1. NiScPa2S5 (Cmc21): DFT-r2SCAN 3p-projected electron count per S site in the occupied bands 4.4, DOS-weighted average of E − EF over occupied S 3p states -4.92 eV
2. CsFe2P5O16 (Pc): r2SCAN+U 2p-projected electron count per O site in the occupied bands 5.0, DOS-weighted average of E − E_VBM over occupied O 2p states -3.01 eV
3. La2Au2Zn3 (C2/m): DFT-r2SCAN 3d-projected electron count per Zn site in the occupied bands 10, DOS-weighted average of E − EF over occupied Zn 3d states -7.46 eV
4. CaLaFeSbO6 (P1): r2SCAN+U 5s-projected electron count per Sb site in the occupied bands 0.7, DOS-weighted average of E − E_VBM over occupied Sb 5s states -9.35 eV, 5p-projected electron count per Sb site in the occupied bands 1.0, DOS-weighted average of E − E_VBM over occupied Sb 5p states -6.10 eV, 2p-projected electron count per O site in the occupied bands 5.1, DOS-weighted average of E − E_VBM over occupied O 2p states -3.71 eV
5. ScZnGaGe (Pmmm): DFT-r2SCAN 4p-projected electron count per Ga site in the occupied bands 2.4, DOS-weighted average of E − EF over occupied Ga 4p states -3.78 eV, 4s-projected electron count per Ge site in the occupied bands 1.5, DOS-weighted average of E − EF over occupied Ge 4s states -8.73 eV, 4p-projected electron count per Ge site in the occupied bands 3.0, DOS-weighted average of E − EF over occupied Ge 4p states -3.55 eV
6. TbCrTeO6 (P-31c): r2SCAN+U 5p-projected electron count per Te site in the occupied bands 1.2, DOS-weighted average of E − E_VBM over occupied Te 5p states -6.14 eV, 2p-projected electron count per O site in the occupied bands 5.0, DOS-weighted average of E − E_VBM over occupied O 2p states -3.23 eV
7. AgCO2 (P21/c): DFT-r2SCAN 4d-projected electron count per Ag site in the occupied bands 9.9, DOS-weighted average of E − E_VBM over occupied Ag 4d states -1.90 eV, 2p-projected electron count per C site in the occupied bands 1.9, DOS-weighted average of E − E_VBM over occupied C 2p states -7.37 eV, 2p-projected electron count per O site in the occupied bands 4.7, DOS-weighted average of E − E_VBM over occupied O 2p states -4.52 eV
8. AgMgZnF6 (C2/c): DFT-r2SCAN 4d-projected electron count per Ag site in the occupied bands 9.3, DOS-weighted average of E − E_VBM over occupied Ag 4d states -2.21 eV, 3d-projected electron count per Zn site in the occupied bands 9.9, DOS-weighted average of E − E_VBM over occupied Zn 3d states -3.49 eV, 2p-projected electron count per F site in the occupied bands 5.8, DOS-weighted average of E − E_VBM over occupied F 2p states -3.15 eV
9. LiV4O10 (P1): r2SCAN+U 3d-projected electron count per V site in the occupied bands 2.9, DOS-weighted average of E − E_VBM over occupied V 3d states -4.55 eV, 2p-projected electron count per O site in the occupied bands 4.7, DOS-weighted average of E − E_VBM over occupied O 2p states -3.87 eV
10. FrEuMo2O8 (P-3m1): r2SCAN+U 2p-projected electron count per O site in the occupied bands 4.8, DOS-weighted average of E − E_VBM over occupied O 2p states -1.92 eV
11. Y6RhAl2 (P-62m): DFT-r2SCAN 4d-projected electron count per Y site in the occupied bands 2.0, DOS-weighted average of E − EF over occupied Y 4d states -1.39 eV, 4d-projected electron count per Rh site in the occupied bands 8.4, DOS-weighted average of E − EF over occupied Rh 4d states -2.56 eV, 3p-projected electron count per Al site in the occupied bands 2.5, DOS-weighted average of E − EF over occupied Al 3p states -1.43 eV
12. CaVSi4O11 (Pna21): r2SCAN+U 3d-projected electron count per V site in the occupied bands 3.0, DOS-weighted average of E − E_VBM over occupied V 3d states -2.94 eV, 3p-projected electron count per Si site in the occupied bands 0.9, DOS-weighted average of E − E_VBM over occupied Si 3p states -6.48 eV, 2p-projected electron count per O site in the occupied bands 5.1, DOS-weighted average of E − E_VBM over occupied O 2p states -4.50 eV
13. Ba2Ag12In7 (P-6): DFT-r2SCAN 5p-projected electron count per In site in the occupied bands 2.5, DOS-weighted average of E − EF over occupied In 5p states -2.80 eV
14. Cs2Cu2CrS4 (P42/mcm): DFT-r2SCAN 3p-projected electron count per S site in the occupied bands 4.9, DOS-weighted average of E − E_VBM over occupied S 3p states -3.59 eV
15. YReB4 (Pbam): DFT-r2SCAN 4d-projected electron count per Y site in the occupied bands 2.0, DOS-weighted average of E − EF over occupied Y 4d states -4.29 eV, 5d-projected electron count per Re site in the occupied bands 5.7, DOS-weighted average of E − EF over occupied Re 5d states -3.71 eV, 2p-projected electron count per B site in the occupied bands 2.5, DOS-weighted average of E − EF over occupied B 2p states -5.06 eV
16. C6H8Cl2N4 (C2/c): r2SCAN+rVV10 2p-projected electron count per C site in the occupied bands 2.8, DOS-weighted average of E − E_VBM over occupied C 2p states -5.46 eV, 1s-projected electron count per H site in the occupied bands 0.6, DOS-weighted average of E − E_VBM over occupied H 1s states -7.66 eV, 2p-projected electron count per N site in the occupied bands 3.3, DOS-weighted average of E − E_VBM over occupied N 2p states -6.77 eV